* Mo$_2$Fe [#164], under 2.5 GPa: r²SCAN lowest optical phonon frequency at Γ (imaginary shown as negative) 152.4 cm⁻¹
* CsCuSe [#63], +2.4% axial strain along [100] at fixed cross-section: MACE-MPA-0+D3(BJ) (machine-learned potential) lowest optical phonon frequency at Γ (imaginary shown as negative) 19.18 cm⁻¹
* Au$_3$Cu$_5$ [#65], +2.4% equibiaxial strain in (001): MACE-MPA-0 (machine-learned potential) lowest optical phonon frequency at Γ (imaginary shown as negative) 62.36 cm⁻¹
* K$_2$ScSbTe$_3$S [#6], +2.4% axial strain along [001] at fixed cross-section: GGA-PBEsol lowest optical phonon frequency at Γ (imaginary shown as negative) 45.98 cm⁻¹, average high-frequency dielectric constant 9.559, static refractive index n(0) averaged over directions 3.092
* La2Pd2PAsO2 [P4mm]: r²SCAN lowest optical phonon frequency at Γ (imaginary shown as negative) 58.52 cm⁻¹
* KNa2BiBr6 [R3], -0.8% biaxial strain in the (0001) plane: MACE-MPA-0 (machine-learned potential) lowest optical phonon frequency at Γ (imaginary shown as negative) 39.37 cm⁻¹
* SrIrRhSe$_6$ [#149]: GGA-PBEsol lowest optical phonon frequency at Γ (imaginary shown as negative) -49.50 cm⁻¹
* gamma-CuTi-type TiAg: GGA-PBEsol lowest optical phonon frequency at Γ (imaginary shown as negative) 96.15 cm⁻¹
* ordered Ta$_{0.5}$Nb$_{0.5}$Bi [#25], -2% equibiaxial strain in (010): PET-MAD-S 1.6 (machine-learned potential) lowest optical phonon frequency at Γ (imaginary shown as negative) 41.69 cm⁻¹
* ordered HgS$_{0.25}$Te$_{0.75}$ [#38]: GGA-PBEsol (remark: metallic, and in good metals electrons carry most of the heat; the lattice part leaves out scattering by electrons, so may be too high) lowest optical phonon frequency at Γ (imaginary shown as negative) 13.36 cm⁻¹, mean phonon thermal conductivity κ$_{ph}$ at a temperature of 300 K 0.560 W/m·K, average lattice thermal conductivity of the isotopically pure crystal at room temperature 0.561 W/m·K
* TiNbMoCu [#216], -1% equibiaxial strain in (001): GGA-PBEsol lowest optical phonon frequency at Γ (imaginary shown as negative) 169.0 cm⁻¹
* In$_3$Ga$_2$P$_4$Sb [#160], +0.8% equibiaxial strain in (0001): N12 lowest optical phonon frequency at Γ (imaginary shown as negative) 25.30 cm⁻¹
* CrRh$_3$ [#221]: GGA-PBEsol lowest optical phonon frequency at Γ (imaginary shown as negative) 168.4 cm⁻¹
* half-Heusler ZrCoAs, +1.2% equibiaxial strain in (001): r²SCAN lowest optical phonon frequency at Γ (imaginary shown as negative) 205.9 cm⁻¹, mean phonon thermal conductivity κ$_{ph}$ at a temperature of 300 K 19.57 W/m·K, κ$_L$ (⊥ c, 300 K) 19.22 W/m·K, lattice thermal conductivity κ$_L$ along c at room temperature 20.25 W/m·K, average lattice thermal conductivity of the isotopically pure crystal at room temperature 20.25 W/m·K
* RbAu$_3$Si [#160], under biaxial strain of +1.5% in the (11-20) plane, other dimensions fixed: PET-OMat-S (machine-learned potential) lowest optical phonon frequency at Γ (imaginary shown as negative) 32.80 cm⁻¹
* SrMgZn$_2$Ga [#44]: PET-OMAD-S (machine-learned potential) lowest optical phonon frequency at Γ (imaginary shown as negative) 98.81 cm⁻¹